Computed values

formula; symmetry; functional; remark; result
P-3m1 HfTe2(0001) on F-43m BeTe(110); -; r2SCAN+rVV10 with HSE06 band edges; this method failed a lab check: a barrier's change between two metals on one substrate; "Schottky barrier to the conduction band 1.70 eV; Schottky barrier to the valence band 0.686 eV"
orthorhombic NdMg2Pt; #63; r²SCAN; -; enthalpy of formation -0.74 eV atom⁻¹
trigonal MgInIO6; #150; r2SCAN+rVV10; -; enthalpy of formation -1.50 eV atom⁻¹
yttrium(0001)/rhombohedral oxyfluoride-type yttrium oxyfluoride (0001) interface; -; r2SCAN+rVV10; this method failed a lab check: a work of adhesion's change between two substrates; "interfacial work of separation 0.840 J/m²; work of adhesion (capped at twice the metal surface energy) 0.838 J/m²; wetting angle θ 108 degrees"
Fd-3m Ge(110) on Cm ScAl3N4(010) [wurtzite (11-20)]; -; r2SCAN+rVV10; -; "interfacial work of separation 1.47 J/m²; minimum interfacial distance 1.92 angstrom; interface dipole 1.68 eV"
Zr18Mo8B3; C2/m; GGA-PBEsol; -; average volume per atom 18.7 Å3/atom
cubic strontium titanate (100) with a cubic tetrairon nitride (100) overlayer; -; r2SCAN+rVV10 with HSE06 band edges; this method failed a lab check: a barrier's change between two metals on one substrate; "Schottky barrier to the conduction band 0.513 eV; Schottky barrier to the valence band 2.82 eV"
P6322 Ni3N(0001) on I4/mmm La2O2Te(103); -; r2SCAN+rVV10; -; "minimum interfacial distance 1.91 angstrom; interface dipole 2.25 eV"